{"compound": "ordered MnSe0.5Te0.5", "space_group": "P-6m2, No. 187", "method": "optB88-vdW", "total magnetic moment per atom [μB per atom]": 0.00}
{"compound": "Mn6ZnGaC2", "space_group": "P4/mmm, No. 123", "method": "MACE-MPA-0 (machine-learned potential)", "C44 [GPa]": 82.82}